Computed values

LAK on r2SCAN geometries run on amorphous 1:3:2 indium-gallium-zinc oxide, O atom (neighbours Ga at 1.89 Å (which has 5 O), Zn at 1.97 Å (4 O), In at 2.02 Å (4 O); 3.06 Å from the defect) at an O vacancy holding two H (charge 0; as two H on metals; the missing O was bonded to 2 In, 1 Ga and 1 Zn; nearest metals In at 1.6 Å, Ga at 1.8 Å, Zn at 2.7 Å, In at 3.3 Å and Ga at 3.8 Å) (remark: such values missed their lab check; a learned potential made the glass; the structure isn't a minimum in HSE06; includes a lasting rearrangement of the glass) finished: ¹⁷O quadrupolar coupling constant C_Q = 4.42 MHz, asymmetry parameter of the nuclear quadrupole interaction = 0.27
LAK on r2SCAN geometries run on amorphous In-Zn-O with In:Zn = 1:3, O atom (bonded to 1 In and 3 Zn at 1.93 to 2.15 Å), defect-free, quenched sample 1 (remark: such values missed their lab check; a learned potential made the glass) finished: ¹⁷O quadrupolar coupling constant C_Q = 1.66 MHz
LAK on r2SCAN geometries run on amorphous 2:1:2 indium-gallium-zinc oxide, O atom (neighbours Zn at 1.99 Å (which has 3 O), Zn at 2.00 Å (4 O), Zn at 2.01 Å (5 O), In at 2.27 Å (5 O); 2.97 Å from the defect) at an O vacancy holding one H (charge -1; as H on metal; the missing O was bonded to 1 In, 1 Ga and 1 Zn; nearest metals Ga at 1.9 Å, Zn at 1.9 Å, In at 2.2 Å, In at 3.5 Å and Ga at 3.5 Å) (remark: such values missed their lab check; a learned potential made the glass; it may ionize in a larger cell; metals trap two of the electrons, and in HSE06 such forms are almost never as stable as charge +1) finished: ¹⁷O quadrupolar coupling constant C_Q = -3.16 MHz, asymmetry parameter of the nuclear quadrupole interaction = 0.70
LAK on r2SCAN geometries run on amorphous In-Ga-Zn oxide (In:Ga:Zn = 4:2:3), O atom (bonded to 1 In, 2 Ga and 1 Zn at 1.86 to 2.25 Å), defect-free, quenched sample 6 (remark: such values missed their lab check; a learned potential made the glass) finished: ¹⁷O quadrupolar coupling constant C_Q = -2.29 MHz
DFT (r2SCAN) run on amorphous InGaZnO4 of low density (5.53 g/cm³), O atom (of a hydroxyl; neighbours Ga at 1.92 Å (which has 4 O), Ga at 1.92 Å (4 O); H at 0.983 Å; 0.98 Å from the defect) at interstitial H (charge -1; as a hydroxyl; nearest metals Ga at 2.3 Å, Ga at 2.4 Å, Ga at 3.0 Å, Ga at 3.0 Å and Ga at 3.1 Å) (remark: such values missed their lab check; a learned potential made the glass; metals trap two of the electrons, and in HSE06 such forms are almost never as stable as charge +1; includes a lasting rearrangement of the glass) finished: ¹⁷O quadrupolar coupling constant C_Q = 7.18 MHz, asymmetry parameter of the nuclear quadrupole interaction = 0.57
LAK on r2SCAN geometries run on amorphous 1:2:1 indium-gallium-zinc oxide, O atom (bonded to 2 In and 2 Ga; 2.93 Å from the defect) at interstitial H (charge -1; as H on metal; nearest metals In at 1.8 Å, Ga at 2.2 Å, Ga at 2.7 Å, Zn at 3.1 Å and In at 3.1 Å) (remark: such values missed their lab check; a learned potential made the glass; usually not the lowest form at this charge) finished: ¹⁷O quadrupolar coupling constant C_Q = -2.07 MHz
DFT (r2SCAN) run on amorphous 3:1:2 indium-gallium-zinc oxide, O atom (bonded to 2 In, 1 Ga and 1 Zn; 2.87 Å from the defect) at an O vacancy (charge +2; the missing O was bonded to 2 In and 2 Zn; nearest metals Zn at 1.9 Å, In at 2.2 Å, In at 2.3 Å, Zn at 2.5 Å and In at 3.6 Å) (remark: such values missed their lab check; a learned potential made the glass) finished: ¹⁷O quadrupolar coupling constant C_Q = -1.60 MHz, asymmetry parameter of the nuclear quadrupole interaction = 0.39
LAK on r2SCAN geometries run on amorphous In-Ga oxide (In:Ga = 3:1), O atom (bonded to 2 In and 1 Ga; 2.98 Å from the defect) at an O vacancy (charge 0; the missing O was bonded to 2 In and 1 Ga; nearest metals Ga at 1.6 Å, In at 2.0 Å, In at 2.2 Å, Ga at 3.0 Å and In at 3.5 Å) (remark: such values missed their lab check; a learned potential made the glass) finished: ¹⁷O quadrupolar coupling constant C_Q = 5.65 MHz
HSE06 on r2SCAN geometries run on amorphous 5:1:3 indium-gallium-zinc oxide, O atom (bonded to 2 In and 2 Zn; 3.79 Å from the defect) at an O vacancy (charge +2; the missing O was bonded to 1 Ga and 2 Zn; nearest metals Zn at 2.4 Å, Ga at 2.5 Å, Zn at 2.7 Å, Zn at 3.0 Å and Zn at 3.4 Å) (remark: such values missed their lab check; a learned potential made the glass; includes a lasting rearrangement of the glass; the sign means little, as η is near 1) finished: ¹⁷O quadrupolar coupling constant C_Q = -1.14 MHz
HSE06 on r2SCAN geometries run on amorphous In-Zn-O with In:Zn = 2:1, O atom (bonded to 2 In and 2 Zn at 1.97 to 2.30 Å), defect-free, quenched sample 2 (remark: such values missed their lab check; a learned potential made the glass) finished: ¹⁷O quadrupolar coupling constant C_Q = 2.46 MHz
HSE06 on r2SCAN geometries run on amorphous 2:3:1 indium-gallium-zinc oxide, O atom (bonded to 2 In and 1 Ga; 3.59 Å from the defect) at an O vacancy holding two H (charge +2; as one H on metal and a hydroxyl; the missing O was bonded to 2 In, 1 Ga and 1 Zn; nearest metals Ga at 1.8 Å, In at 2.2 Å, Zn at 2.5 Å, In at 2.5 Å and In at 3.6 Å) (remark: such values missed their lab check; a learned potential made the glass) finished: ¹⁷O quadrupolar coupling constant C_Q = 6.12 MHz
DFT (r2SCAN) run on amorphous 10:1:1 indium-gallium-zinc oxide, O atom (bonded to 4 In; 3.96 Å from the defect) at an O vacancy holding one H (charge -1; as H on metal; the missing O was bonded to 3 In; nearest metals In at 2.1 Å, In at 2.1 Å, In at 3.1 Å, In at 3.6 Å and Ga at 3.7 Å) (remark: such values missed their lab check; a learned potential made the glass; it may ionize in a larger cell; metals trap two of the electrons, and in HSE06 such forms are almost never as stable as charge +1; includes a lasting rearrangement of the glass) finished: ¹⁷O quadrupolar coupling constant C_Q = 1.61 MHz, asymmetry parameter of the nuclear quadrupole interaction = 0.52
DFT (r2SCAN) run on amorphous 3:1:1 indium-gallium-zinc oxide, O atom (bonded to 2 In and 1 Ga; 1.94 Å from the defect) at interstitial H (charge -1; as a hydroxyl; nearest metals In at 2.7 Å, In at 2.7 Å, In at 2.9 Å, In at 3.0 Å and Ga at 3.0 Å) (remark: such values missed their lab check; a learned potential made the glass; metals trap two of the electrons, and in HSE06 such forms are almost never as stable as charge +1; the sign means little, as η is near 1) finished: ¹⁷O quadrupolar coupling constant C_Q = -2.97 MHz, asymmetry parameter of the nuclear quadrupole interaction = 0.95
DFT (r2SCAN) run on amorphous In-Ga-Zn oxide (In:Ga:Zn = 2:1:1), O atom (bonded to 2 In and 1 Zn; 2.77 Å from the defect) at an O vacancy (charge 0; the missing O was bonded to 3 In and 1 Zn; nearest metals Zn at 1.8 Å, In at 1.9 Å, In at 2.1 Å, In at 2.2 Å and In at 3.6 Å) (remark: such values missed their lab check; a learned potential made the glass; includes a lasting rearrangement of the glass; the sign means little, as η is near 1) finished: ¹⁷O quadrupolar coupling constant C_Q = 2.51 MHz, asymmetry parameter of the nuclear quadrupole interaction = 0.97
r2SCAN with semicore states run on am-In₂O₃, O atom (bonded to 4 In at 2.12 to 2.22 Å), defect-free, quenched sample 2 (remark: such values missed their lab check; a learned potential made the glass) finished: ¹⁷O quadrupolar coupling constant C_Q = -2.09 MHz
DFT (r2SCAN) run on amorphous In-Ga-O with In:Ga = 1:1, O atom (bonded to 2 In and 1 Ga; 3.11 Å from the defect) at interstitial H (charge -1; as a hydroxyl; nearest metals Ga at 2.5 Å, In at 2.7 Å, Ga at 2.8 Å, In at 3.1 Å and Ga at 3.3 Å) (remark: such values missed their lab check; a learned potential made the glass; it may ionize in a larger cell; metals trap two of the electrons, and in HSE06 such forms are almost never as stable as charge +1; includes a lasting rearrangement of the glass) finished: ¹⁷O quadrupolar coupling constant C_Q = 5.16 MHz, asymmetry parameter of the nuclear quadrupole interaction = 0.31
r2SCAN with semicore states run on am-Ga₂O₃, O atom (bonded to 3 Ga at 1.81 to 2.05 Å), defect-free, quenched sample 3 (remark: such values missed their lab check; a learned potential made the glass) finished: ¹⁷O quadrupolar coupling constant C_Q = 4.94 MHz
DFT (r2SCAN) run on amorphous 1:3:6 indium-gallium-zinc oxide, O atom (bonded to 1 Ga and 3 Zn at 1.86 to 2.09 Å), defect-free, quenched sample 1 (remark: such values missed their lab check; a learned potential made the glass) finished: ¹⁷O quadrupolar coupling constant C_Q = -2.27 MHz, asymmetry parameter of the nuclear quadrupole interaction = 0.65
r2SCAN with semicore states run on amorphous 3:2:1 indium-gallium-zinc oxide, O atom (bonded to 2 In, 1 Ga and 1 Zn at 1.97 to 2.20 Å), defect-free, quenched sample 2 (remark: such values missed their lab check; a learned potential made the glass; the sign means little, as η is near 1) finished: ¹⁷O quadrupolar coupling constant C_Q = 1.70 MHz
HSE06 on r2SCAN geometries run on amorphous In-Ga-O with In:Ga = 2:1, O atom (bonded to 3 In and 1 Ga; 3.00 Å from the defect) at interstitial H (charge -1; as H on metal; nearest metals In at 1.8 Å, In at 2.2 Å, In at 2.5 Å, In at 3.0 Å and In at 3.2 Å) (remark: such values missed their lab check; a learned potential made the glass; usually not the lowest form at this charge; includes a lasting rearrangement of the glass) finished: ¹⁷O quadrupolar coupling constant C_Q = 2.41 MHz
r2SCAN with semicore states run on amorphous 4:1:1 indium-gallium-zinc oxide, O atom (bonded to 3 In and 1 Ga at 1.96 to 2.27 Å), defect-free, quenched sample 3 (remark: such values missed their lab check; a learned potential made the glass) finished: ¹⁷O quadrupolar coupling constant C_Q = 2.10 MHz
HSE06 on r2SCAN geometries run on amorphous Ga-Zn oxide (Ga:Zn = 1:1), O atom (bonded to 2 Ga and 1 Zn at 1.83 to 1.93 Å), defect-free, quenched sample 1 (remark: such values missed their lab check; a learned potential made the glass) finished: ¹⁷O quadrupolar coupling constant C_Q = 5.35 MHz
DFT (r2SCAN) run on amorphous In-Zn-O with In:Zn = 1:1, O atom (bonded to 3 In and 1 Zn; 3.42 Å from the defect) at interstitial H (charge +1; as a hydroxyl; nearest metals Zn at 2.4 Å, Zn at 2.6 Å, In at 2.6 Å, In at 2.8 Å and In at 3.0 Å) (remark: such values missed their lab check; a learned potential made the glass; the sign means little, as η is near 1) finished: ¹⁷O quadrupolar coupling constant C_Q = 2.21 MHz, asymmetry parameter of the nuclear quadrupole interaction = 0.98
DFT (r2SCAN) run on amorphous 1:1:4 indium-gallium-zinc oxide, O atom (bonded to 4 Zn at 1.98 to 2.00 Å), defect-free, quenched sample 4 (remark: such values missed their lab check; a learned potential made the glass; the sign means little, as η is near 1) finished: ¹⁷O quadrupolar coupling constant C_Q = 1.78 MHz, asymmetry parameter of the nuclear quadrupole interaction = 0.92
LAK on r2SCAN geometries run on amorphous Ga-Zn-O with Ga:Zn = 1:5, O atom (bonded to 4 Zn; 3.38 Å from the defect) at an O vacancy (charge 0; the missing O was bonded to 4 Zn; nearest metals Zn at 1.6 Å, Zn at 1.7 Å, Zn at 1.7 Å, Zn at 1.9 Å and Zn at 3.7 Å) (remark: such values missed their lab check; a learned potential made the glass; the sign means little, as η is near 1) finished: ¹⁷O quadrupolar coupling constant C_Q = -1.77 MHz
DFT (r2SCAN) run on amorphous In-Ga oxide (In:Ga = 1:2), O atom (bonded to 3 Ga; 2.39 Å from the defect) at an O vacancy holding one H (charge -1; as H on metal; the missing O was bonded to 2 In and 2 Ga; nearest metals Ga at 1.9 Å, Ga at 2.4 Å, In at 2.5 Å, In at 2.6 Å and In at 2.7 Å) (remark: such values missed their lab check; a learned potential made the glass; metals trap two of the electrons, and in HSE06 such forms are almost never as stable as charge +1) finished: ¹⁷O quadrupolar coupling constant C_Q = 3.09 MHz, asymmetry parameter of the nuclear quadrupole interaction = 0.24
LAK on r2SCAN geometries run on amorphous In-Ga-Zn oxide (In:Ga:Zn = 2:1:3), O atom (bonded to 3 In and 1 Zn; 3.60 Å from the defect) at interstitial H (charge -1; as H on metal; nearest metals Zn at 1.6 Å, Zn at 1.7 Å, In at 2.9 Å, In at 3.1 Å and Zn at 3.3 Å) (remark: such values missed their lab check; a learned potential made the glass; usually not the lowest form at this charge) finished: ¹⁷O quadrupolar coupling constant C_Q = 2.95 MHz
DFT (r2SCAN) run on amorphous In-Ga-Zn oxide (In:Ga:Zn = 1:1:2), O atom (bonded to 3 Ga; 3.79 Å from the defect) at interstitial H (charge -1; as a hydroxyl; nearest metals Ga at 2.4 Å, In at 2.7 Å, In at 2.8 Å, Zn at 3.0 Å and In at 3.0 Å) (remark: such values missed their lab check; a learned potential made the glass; it may ionize in a larger cell; metals trap two of the electrons, and in HSE06 such forms are almost never as stable as charge +1; includes a lasting rearrangement of the glass) finished: ¹⁷O quadrupolar coupling constant C_Q = 5.69 MHz, asymmetry parameter of the nuclear quadrupole interaction = 0.34
HSE06 on r2SCAN geometries run on amorphous Ga-Zn-O with Ga:Zn = 1:2, O atom (bonded to 1 Ga and 2 Zn at 1.86 to 1.93 Å), defect-free, quenched sample 2 (remark: such values missed their lab check; a learned potential made the glass) finished: ¹⁷O quadrupolar coupling constant C_Q = 3.90 MHz
r2SCAN with semicore states run on amorphous In-Ga oxide (In:Ga = 1:5), O atom (bonded to 3 Ga at 1.88 to 1.89 Å), defect-free, quenched sample 1 (remark: such values missed their lab check; a learned potential made the glass) finished: ¹⁷O quadrupolar coupling constant C_Q = 5.59 MHz